DFT results

Task: estimate the PBEsol+U, on the structure from r2SCAN+U result for the manganese indium tungsten selenide Mn₂InW₃Se₈ (Cm) (remark: relaxed again into space group C2/m, with a volume 10% larger than its try's).
Answer: ion-clamped dielectric constant 7.74

Q: What does r2SCAN+rVV10 give for Bi₃Te₂S₂ (C2/m)?
A: The theoretical electronic band gap is 0.00 eV.

Q: What does r2SCAN+rVV10 give for CuZnAlTe3 (Cm)?
A: The G is 26 GPa and the Young modulus is 68 GPa.

Q: What does r2SCANh give for the sodium copper selenide NaCuSe₂ (P2₁/c)?
A: The magnetic moment per atom is 0.00 Bohr magnetons per atom.

Q: What does r2SCAN give for the (101̄1) face of strontium cadmium iridium oxide Sr₃CdIrO₆ (R3̄c)?
A: The specific surface energy is 1.20 J/m².

Q: What does phonons alone in PBEsol, with the spins held in order, at 300 K give for tau-MnAl (P4/mmm) (remark: relaxed again to a c axis 9% shorter than its try's)?
A: The electronic mean free path ℓ (300 K, phonon scattering only) is 10.9 nm and the phonon contribution to the electrical resistivity at 300 K is 14.18 μΩ·cm.

Q: What does r2SCAN give for Ag2InGaO4 (R-3m)?
A: The ΔE_f is -1.28 eV atom⁻¹.

Task: estimate the HSEsol, of the electrons alone, at long wavelengths result for ordered Mg₀.₅Cd₀.₅SnP₂ (I4̄).
Answer: Δn 0.049 and index of refraction (n) 2.957

Task: estimate the r2SCAN result for the zirconium nitride Zr₃N (P6₃22).
Answer: magnetic moment per atom 0.00 Bohr magnetons per atom

Q: What does PBEsol, with independent particles give for LaMgBi2 (P4/nmm) (gap: HSE06, wavelength: 248, period: 100, width: 30, height: 150)?
A: The thin-film refractive index (n) at λ = 248 nm is 1.20 and the Im(ñ) of the film at 248 nm is 2.63.

Q: What does an optimally tuned hybrid (PBE-based, with a spin-orbit correction) give for the calcium hafnium oxide Ca₆HfO₈ (Fm3̄m)?
A: The theoretical E_g,dir − E_g,fund (OT hybrid functional) is 0.00 eV.

Q: What does r2SCAN give for the yttrium rhenium oxide Y₅Re₂O₁₂ (C2/m)?
A: The cell volume per atom is 13.1 A^3/atom.

Task: estimate the r2SCAN result for the (101) face of samarium platinum silicide SmPtSi (I4₁md).
Answer: specific surface energy 1.48 J/m²

Task: estimate the r2SCAN result for CdO (Pm-3m).
Answer: ΔE_f -0.83 eV atom⁻¹
In experiments on CdO (monteponite, Fm-3m), the formation enthalpy is -61.7 kcal/mol (298 K).

Task: estimate the AMSET without the carriers' screening of phonons (r2SCAN's bands fitted to HSE06's, with spin-orbit coupling) result for LiInS2 (Pna21).
Answer: hole mobility at 600 K (AMSET) 3 cm² V⁻¹ s⁻¹, p-type PF_max (AMSET, 600 K) 5.8 μW/(cm K²), p-type Seebeck coefficient S (10¹⁹ cm⁻³, 600 K, AMSET) 488 uV/K, maximum p-type thermoelectric figure of merit at 600 K (assumed κ_L) 0.28, AMSET hole mobility along the second-best axis at 600 K 3 cm² V⁻¹ s⁻¹ and inverse hole lifetime due to polar phonons in the impurity-free crystal at 600 K 324.7 per ps

Task: estimate the r2SCAN+rVV10 result for the cesium selenide Cs₂Se₃ (Cmc2₁).
Answer: magnetic moment per atom 0.00 Bohr magnetons per atom

Q: What does r2SCAN+U give for the strontium copper oxide Sr₂CuO₃ (Immm)?
A: The bulk modulus is 108 GPa.

Task: estimate the r2SCAN+U+rVV10 result for Rb3Mo2Br9 (P63/mmc).
Answer: theoretical Kane parameter E_p for the transition across the lowest direct bandgap 0.00 eV and theoretical energy of the absorption threshold above the fundamental gap 0.31 eV

Task: estimate the AMSET without the carriers' screening of phonons (r2SCAN's bands fitted to HSE06's, with spin-orbit coupling) result for cubic InP (F4̄3m).
Answer: AMSET electron drift mobility at T = 600 K 688 cm² V⁻¹ s⁻¹, maximum n-type power factor at 600 K (AMSET) 8.3 μW/(cm K²), Seebeck coefficient calculated with AMSET at 600 K and an electron concentration of 10¹⁹ cm⁻³ -118 uV/K, peak dimensionless figure of merit for electron carriers at 600 K with an assumed phonon thermal conductivity κ_ph 0.38, electron mobility μ_e at 600 K along the second-highest-mobility axis (AMSET) 688 cm² V⁻¹ s⁻¹ and electron POP scattering rate at 600 K (undoped crystal) 23.0 per ps

Q: What does r2SCAN+U give for the indium vanadium oxide In₂V₂O₇ (I4₁md)?
A: The cell volume per atom is 10.9 A^3/atom.

Task: estimate the r2SCAN result for Ti₂AlN MAX phase.
Answer: ρ(300 K) for 8 nm × 8 nm wire (r2SCAN, SOC-corrected where applicable) 29.0 μΩ·cm, electron Drude lifetime τ_D at T = 300 K from r2SCAN, with spin–orbit correction if any 17.6 fs, electrical resistivity due to phonon scattering at 77 K in the Ziman approximation, using r2SCAN with any correction for spin-orbit interaction 0.95 μΩ·cm, unscreened plasma frequency (r2SCAN, spin-orbit corrected where applicable) 3.94 eV, temperature coefficient of the phonon-limited resistivity at 300 K (r2SCAN, with any spin-orbit correction) 0.456 % per K and ratio of worst-direction to best-direction resistivity in r2SCAN, after any SOC correction 1.51

Q: What does r2SCAN+rVV10 give for Ti4InAlN2 (P-3m1)?
A: The G is 119 GPa and the Young modulus is 288 GPa.

Q: What does r2SCAN give for the (10-1) surface of AgBi3O6 (P2/m) (remark: may be polar)?
A: The specific surface energy is 0.70 J/m².

Q: What does r2SCAN give for intermetallic LaPd₂Al₂ (101) (P4/nmm)?
A: The specific surface energy is 1.35 J/m².

Q: What does an optimally tuned hybrid (PBE-based) give for Cu₂GaBS₄ (I4̄)?
A: The tuned percentage of short-range HF exchange is 24.4 % and the position variance ⟨r²⟩ − ⟨r⟩² of the tuning Wannier function is 3.79 Å².

Q: What does HSEsol give for ordered In₀.₂₅Al₀.₇₅Te (Cm)?
A: The theoretical electronic band gap is 1.51 eV.

Task: estimate the phonons alone in r2SCAN, at 300 K result for AuBi2 (Pa-3).
Answer: electron mean free path λ at 300 K (r2SCAN) 6.1 nm

Q: What does HSEsol give for the aluminum tin telluride Al₂SnTe (I4̄2d)?
A: The theoretical electronic band gap is 1.58 eV.

Q: What does r2SCAN+U give for the chromium titanium tantalum oxide CrTiTaO₆ (P4̄2₁m)?
A: The ΔE_f is -3.02 eV atom⁻¹.

Task: estimate the r2SCAN result for Sr2Si3 (Cmcm).
Answer: crystallographic density D_x 3.50 g/cm3, energy relative to the most stable decomposition products 22 meV atom⁻¹, cohesive energy per atom 3.97 eV atom⁻¹ and density of states at the Fermi energy 0.42 per eV per atom
As measured, Sr2Si3 (phase not stated) has a density of 3.197 g/cm³ (X-ray).

Q: What does r2SCAN give for 1T-LiTiS₂ (P3̄m1)?
A: The crystallographic density D_x is 3.06 g/cm3, the energy relative to the most stable decomposition products is -31 meV atom⁻¹, the cohesive energy per atom is 4.68 eV atom⁻¹ and the density of states at the Fermi energy is 0.31 per eV per atom.

Task: estimate the r2SCAN result for Zn2SnSiP4 (I-4).
Answer: κ_L along a at 300 K (BTE, r2SCAN) 28.85 W m-1 K-1, BTE-calculated b-direction phonon thermal conductivity κ_ph at 300 K in r2SCAN 28.85 W m-1 K-1, c-axis lattice thermal conductivity at 300 K from the Boltzmann transport equation with r2SCAN 25.67 W m-1 K-1, Λ at κ_cum/κ_L = 0.5 (r2SCAN phonon BTE, 300 K) 502.5 nm, Tr(κ_L)/3 of the isotopically pure material at 300 K (BTE, r2SCAN functional) 29.30 W m-1 K-1 and four-phonon contribution to the total scattering rate of heat-carrying phonons at 300 K (BTE, r2SCAN) 7.7 %